A surface Al atom (bonded to 3 O, and to S of the adsorbate; level with the adsorbate-free surface's top heavy atom) beside reacted EtSH (split into C2H5S (on Al) and H (on O)) on clean amorphous Al2O3 (adsorbate coverage of 0.90 per nm²) was studied in PBEsol ΔSCF on r2SCAN+rVV10 geometries (remark: its lab check passed, but had no case like this; one small patch, and a learned potential made the glass; other products may be lower), where its ΔBE(Al 2p3/2) vs. the substrate peak equals -0.60 eV. A surface Al atom (bonded to 3 N, and to C of the adsorbate; 1.7 Å below the adsorbate-free surface's top heavy atom; Al-N 1.90 to 1.91 Å, Al-adsorbate C 2.08 Å) beside intact adsorbed GaMe3 on AlN(0001) surface with three F atoms per four surface Al atoms (adsorbate coverage of 1.00 per nm²) was studied in HSE06 ΔSCF on r2SCAN+rVV10 geometries (remark: its lab check passed, but had no case like this; the slab has an unscreened polarization field; the slab's own field lowers the top's lines by roughly 0.55 eV against the substrate's; at best metastable, as a reacted form is lower; a bond of the surface opens), where its ΔBE(Al 2p3/2) vs. the substrate peak equals -0.14 eV. An Al atom (in C4H10Al; bonded to 2 C, and to 2 F of the surface) of reacted AlEt3 (split into C4H10AlF (with F from the slab, on F) and C2H5 (on Si)) on β-Si3N4(0001) with 6.0 F and 6.0 NH per nm² (adsorbate coverage of 0.67 per nm²) was studied in PBEsol ΔSCF on r2SCAN+rVV10 geometries (remark: not checked against measurements; other products may be lower), where its Al 2p3/2 core-level shift relative to Al bonded to 3 C in gas-phase AlEt3 equals -0.12 eV.